First-principles data

DFT-r2SCAN gives PtY3Mg3Si2 (P-62m) a density of states within about 0.2 eV of the Fermi level of 0.333 states/eV per atom. DFT-PBEsol predicts that Hg3S2Se (Immm) has an energy of formation of -0.09 eV/atom. PET-MAD-S 1.6 (machine-learned potential) gives ordered GaP0.4Sb0.6 (R3m) a shear modulus (Hill average) of 34.82 GPa, a Young's modulus (Hill average) of 86.92 GPa, an elastic constant C11 of 105.8 GPa, an elastic constant C12 of 33.05 GPa, an elastic constant C13 of 29.12 GPa and an elastic constant C33 of 124.6 GPa. DFT (LDA) predicts that Ag2Ba2SeTeCl2 (P4mm) (remark: doubtful: it includes the strain energy of another functional's geometry) has an energy of formation of -1.50 eV/atom. DFT-r2SCAN gives TiZr7C2N2 (Imm2) a density of 6.324 g/cm³, a mean distance to the nearest neighbour of 2.229 Å, a lattice constant a of 6.645 Å, a lattice constant b of 7.743 Å, a lattice constant c of 7.538 Å and a mean distance from Zr to its 3 nearest neighbours of 2.290 Å. DFT-PBEsol gives Ca4Ag3AuAs4 (Imm2) (on the lattice of Ca4Ag3AuP4) (remark: without LO-TO splitting) a top optical phonon of 263 cm-1. RPA@r²SCAN gives SrLiP (P-6m2) an energy of formation of -1.06 eV/atom. DFT-PBEsol gives ZnAgTi (P-6m2) a density of states within about 0.2 eV of the Fermi level of 0.637 states/eV per atom, a mean Fermi velocity of 3.397 10⁵ m/s, a shear modulus (Hill average) of 39.94 GPa, a Young's modulus (Hill average) of 108.1 GPa, an elastic constant C11 of 229.5 GPa and an elastic constant C12 of 88.72 GPa. DFT-r2SCAN gives Zn3RuCa2 (R-3m) a volume of 18.6 Å³/atom. PET-OMat-S (machine-learned potential) predicts that Y2InCu3 (P4mm) has an elastic constant C44 of 33.32 GPa, a Poisson's ratio (Hill average) of 0.308, a longitudinal speed of sound in a polycrystal of 4.029 km/s, a transverse speed of sound in a polycrystal of 2.122 km/s and an elastic Debye temperature of 261.8 K. DFT-r2SCAN predicts that Al2InP3 (P3m1) has a lowest optical phonon at the zone centre (negative if imaginary) of 69.21 cm⁻¹, a mean lattice thermal conductivity at 300 K of 36.41 W/(m K), a lattice thermal conductivity across the c axis at 300 K of 44.50 W/(m K), a lattice thermal conductivity along the c axis at 300 K of 20.22 W/(m K) and a mean lattice thermal conductivity at 300 K with a single isotope of each element of 36.50 W/(m K). DFT-HSE06 predicts that InZrAg (P63/mmc) (on the lattice of MgZrAg) has a density of states within about 0.2 eV of the Fermi level of 0.545 states/eV per atom. r²SCAN+D3(BJ)-ATM gives scandium thiophosphate (P-1) an energy of formation of -1.18 eV/atom. DFT-PBEsol predicts that BeCdZnMgSe4 (I-4) has a mean electron mass of 0.15 m_e. AM05 gives RhSrLiF6 (P312) (remark: doubtful) a mean electron mass of 5.50 m_e. DFT-PBEsol gives IrAuS2 (R-3m) a volume of 18.8 Å³/atom. r²SCAN+D3(BJ)-ATM predicts that ScGaInAsS3 (Cm) (remark: doubtful) has a static permittivity of 10.6. PET-MAD-S 1.6 (machine-learned potential) gives W5Ru3 (P-4m2) a shear modulus (Hill average) of 104.4 GPa, a Young's modulus (Hill average) of 279.9 GPa, an elastic constant C11 of 510.1 GPa, an elastic constant C12 of 180.4 GPa, an elastic constant C13 of 172.5 GPa and an elastic constant C33 of 565.4 GPa. DFT-r2SCAN predicts that HgCu2LaSi (I4mm) (on the lattice of LaZn2HgSi) (remark: without LO-TO splitting) has a top optical phonon of 297 cm-1. DFT-HSE06 gives Be2Ge2P3Sb (C2) a transverse speed of sound in a polycrystal of 3.896 km/s and an elastic Debye temperature of 478.9 K. RPA@r²SCAN gives RuNb3 (Immm) an energy relative to the P4/mmm structure of 29.23 meV/atom. MACE-MPA-0 (machine-learned potential) gives AgPdC2 (P6_3/mmc) (remark: doubtful: it relaxed to a cell whose proportions differ from the given one's by over 8%) a lowest optical phonon at the zone centre (negative if imaginary) of 30.92 cm⁻¹. LAK predicts that Pb4CdS3Se2 (R3m) (remark: doubtful: it includes the strain energy of another functional's geometry) has an energy of formation of -0.73 eV/atom. DSH gives ZnHgSeS (Cc) (+2.4% uniaxial strain along [010]) a calculated smallest direct gap of 1.428 eV.